Calculated properties

Co2CsP2 (I4/mmm) by r²SCAN => Bader partial charge averaged over Cs sites 0.72 e, Bader partial charge averaged over Co sites 0.18 e, Bader partial charge averaged over P sites -0.54 e
InPdTi2 (P4/mmm) by r²SCAN => Bader partial charge averaged over Ti sites 1.05 e, Bader partial charge averaged over Pd sites -1.50 e, Bader partial charge averaged over In sites -0.60 e
C12H16B2Mg (P2_1/c) by r2SCAN+rVV10 => Bader partial charge averaged over Mg sites 1.71 e, Bader partial charge averaged over B sites 1.97 e, Bader partial charge averaged over C sites -0.51 e, Bader partial charge averaged over H sites 0.03 e
Al2InAs3 (Cc) by r2SCAN+rVV10 => Bader partial charge averaged over In sites 0.84 e, Bader partial charge averaged over Al sites 2.08 e, Bader partial charge averaged over As sites -1.67 e
C15H8Br2N2 (P-1) by r2SCAN+rVV10 => Bader partial charge averaged over C sites 0.12 e, Bader partial charge averaged over H sites 0.09 e, Bader partial charge averaged over N sites -1.14 e, Bader partial charge averaged over Br sites -0.07 e
ScZnGaAl (Pmmm) by r²SCAN => Bader partial charge averaged over Sc sites 1.37 e, Bader partial charge averaged over Zn sites -0.58 e, Bader partial charge averaged over Ga sites -0.92 e, Bader partial charge averaged over Al sites 0.12 e
Ga3Zn4RhSr2 (P-4m2) by r²SCAN => Bader partial charge averaged over Sr sites 1.37 e, Bader partial charge averaged over Rh sites -0.81 e, Bader partial charge averaged over Zn sites -0.18 e, Bader partial charge averaged over Ga sites -0.41 e
Y6PS5 (C2/m) by r²SCAN => Bader partial charge averaged over Y sites 1.75 e, Bader partial charge averaged over P sites -2.18 e, Bader partial charge averaged over S sites -1.67 e
ordered Mg0.125Zn0.875Se (F-43m) by r²SCAN => Bader partial charge averaged over Mg sites 1.64 e, Bader partial charge averaged over Zn sites 0.84 e, Bader partial charge averaged over Se sites -0.94 e
AgPt3Pd4 (C2/m) by r²SCAN => Bader partial charge averaged over Pd sites 0.08 e, Bader partial charge averaged over Pt sites -0.17 e, Bader partial charge averaged over Ag sites 0.19 e
CsInSnBr6 (P312) by r2SCAN+rVV10 => Bader partial charge averaged over Cs sites 0.87 e, Bader partial charge averaged over In sites 1.55 e, Bader partial charge averaged over Sn sites 1.21 e, Bader partial charge averaged over Br sites -0.61 e
K2LaYS4 (P2/m) by r2SCAN+rVV10 => Bader partial charge averaged over K sites 0.81 e, Bader partial charge averaged over La sites 1.91 e, Bader partial charge averaged over Y sites 2.04 e, Bader partial charge averaged over S sites -1.39 e